Calculated properties

When Ca_Nb in ferroelectric LiNbO₃ (1 in 8) is calculated with HSE (remark: doubtful: it includes the strain energy of another functional's geometry), the ΔE_sub is 8.05 eV.
When Al_Sn in orthorhombic I5 K1 Sn2 [Fmmm, No. 69] (1 in 8) is calculated with AM05, the M_tot per cell is 1.001 μB and the maximum spin magnetic moment on a single atom is 0.194 μB.